Simulation summary

At the LDA on r2SCAN+rVV10 geometries level, a free-standing (0001) film of 7 cation layers cut from wurtzite (P63mc) AlN (2×2 cell, with 3 × (OH⁻ added on the positive face and H⁺ added on the negative face), doped with 1 Ga for Al per 33 Å² cell, dopants in the outermost cation layer at the polarization's positive face) (remark: not checked against measurements) shows a solution energy (taking up wurtzite GaN and giving off wurtzite AlN) of 0.064 eV per Ga.

According to PBEsol on r2SCAN+rVV10 geometries, a substrate-free ZrO2 film with a thickness of 6 cation layers, cut parallel to the (001) plane of the polar Pca21 crystal (polar c axis, 1×2 supercell, 2 OH⁻ adsorbed on the positive surface and as many H⁺ on the negative, 2 Ga substituting for Zr and 1 O vacancy, all per 53 Å² cell, dopants in the central layers) (remark: not checked against measurements; the doped film is only metastable; includes a rearrangement of a face) has an incorporation energy per Ga dopant from β-Ga2O3, with monoclinic ZrO2 as by-product of 0.665 eV per Ga.